Computed values

Crystal, System, Theory, Remark, Shortest Ru–B bond length between adsorbate and surface [Å], Shortest bond from adsorbate Ru to surface Ru [Å], Shortest N–B bond length between adsorbate and surface [Å], Shortest C–B bond length between adsorbate and surface [Å], Shortest C–Ru bond length between adsorbate and surface [Å], "r_max(Ru–N), adsorbate-internal bonds [Å]"
Ru(Me-amd)(CO)2 adsorbed on Ru(10-15) precovered with 23.6 B per nm², "1.69 nm² cell, Me-amd: N,N'-dimethylacetamidinate", rev-vdW-DF2, the search may have missed a lower arrangement of the layer, 2.22, 2.74, 1.48, 1.61, 2.03, 2.18